First-principles data

AgDy3GeS7 [P63]
functional: r2SCAN
hydrostatic piezoelectric strain constant: 9.2 pC/N
algebraically smallest principal piezoelectric strain constant under a polar-axis field: -19.7 pC/N
max. piezoelectric shear coefficient d_shear: 54.1 pC/N
highest piezoelectric coupling k² for thickness-shear vibration: 20.7 %

anatase-type NOTa
functional: r2SCAN
hydrostatic piezoelectric strain constant: 6.4 pC/N
algebraically smallest principal piezoelectric strain constant under a polar-axis field: 2.1 pC/N
max. piezoelectric shear coefficient d_shear: 33.1 pC/N
highest piezoelectric coupling k² for thickness-shear vibration: 15.2 %

Li2CdGeO4 [Pmn21]
functional: r2SCAN
hydrostatic piezoelectric strain constant: 0.7 pC/N
algebraically smallest principal piezoelectric strain constant under a polar-axis field: -5.6 pC/N
max. piezoelectric shear coefficient d_shear: 16.7 pC/N
highest piezoelectric coupling k² for thickness-shear vibration: 14.6 %

Ba3O2(O2) [Imm2]
functional: r2SCAN
hydrostatic piezoelectric strain constant: 4.9 pC/N
algebraically smallest principal piezoelectric strain constant under a polar-axis field: -3.7 pC/N
max. piezoelectric shear coefficient d_shear: 11.4 pC/N
highest piezoelectric coupling k² for thickness-shear vibration: 3.1 %

BiCd2O6V [Cmc21]
functional: r2SCAN
hydrostatic piezoelectric strain constant: 2.4 pC/N
algebraically smallest principal piezoelectric strain constant under a polar-axis field: -0.9 pC/N
max. piezoelectric shear coefficient d_shear: 10.0 pC/N
highest piezoelectric coupling k² for thickness-shear vibration: 2.4 %

O12Rb4SbTa3 [C2]
functional: r2SCAN
hydrostatic piezoelectric strain constant: 1.8 pC/N
algebraically smallest principal piezoelectric strain constant under a polar-axis field: -1.1 pC/N
max. piezoelectric shear coefficient d_shear: 5.5 pC/N
highest piezoelectric coupling k² for thickness-shear vibration: 0.9 %

KAu(IO3)4 [C2]
functional: r2SCAN
hydrostatic piezoelectric strain constant: 19.0 pC/N
algebraically smallest principal piezoelectric strain constant under a polar-axis field: 5.8 pC/N
max. piezoelectric shear coefficient d_shear: 34.7 pC/N
highest piezoelectric coupling k² for thickness-shear vibration: 14.1 %

BaTiSi3O9 [P-6c2]
functional: r2SCAN
hydrostatic piezoelectric strain constant: 0.0 pC/N
max. piezoelectric shear coefficient d_shear: 0.2 pC/N
highest piezoelectric coupling k² for thickness-shear vibration: 0.0 %

BiCr2NaO8 [I-4m2]
functional: r2SCAN
hydrostatic piezoelectric strain constant: 0.0 pC/N
max. piezoelectric shear coefficient d_shear: 18.3 pC/N
highest piezoelectric coupling k² for thickness-shear vibration: 3.0 %

BaH6IrNa [F-43m]
functional: r2SCAN
hydrostatic piezoelectric strain constant: 0.0 pC/N
max. piezoelectric shear coefficient d_shear: 39.0 pC/N
highest piezoelectric coupling k² for thickness-shear vibration: 19.0 %

BO5SiSm [P31]
functional: r2SCAN
hydrostatic piezoelectric strain constant: 0.9 pC/N
algebraically smallest principal piezoelectric strain constant under a polar-axis field: -1.0 pC/N
max. piezoelectric shear coefficient d_shear: 2.8 pC/N
highest piezoelectric coupling k² for thickness-shear vibration: 0.8 %

CuLuS2 [P3m1]
functional: r2SCAN
hydrostatic piezoelectric strain constant: 1.2 pC/N
algebraically smallest principal piezoelectric strain constant under a polar-axis field: 0.4 pC/N
max. piezoelectric shear coefficient d_shear: 8.2 pC/N
highest piezoelectric coupling k² for thickness-shear vibration: 1.7 %

B3Dy3Li2O10 [P1]
functional: r2SCAN
hydrostatic piezoelectric strain constant: 5.2 pC/N
max. piezoelectric shear coefficient d_shear: 19.4 pC/N
highest piezoelectric coupling k² for thickness-shear vibration: 7.8 %

BiGaO3 [R3c]
functional: r2SCAN
hydrostatic piezoelectric strain constant: 27.7 pC/N
algebraically smallest principal piezoelectric strain constant under a polar-axis field: 5.5 pC/N
max. piezoelectric shear coefficient d_shear: 373.7 pC/N
highest piezoelectric coupling k² for thickness-shear vibration: 74.4 %

AlCl4Li [I-4]
functional: r²SCAN+rVV10
hydrostatic piezoelectric strain constant: 0.0 pC/N
max. piezoelectric shear coefficient d_shear: 28.4 pC/N
highest piezoelectric coupling k² for thickness-shear vibration: 5.4 %

As2Na6S7 [R3]
functional: r2SCAN
hydrostatic piezoelectric strain constant: 3.8 pC/N
max. piezoelectric shear coefficient d_shear: 30.4 pC/N
highest piezoelectric coupling k² for thickness-shear vibration: 11.3 %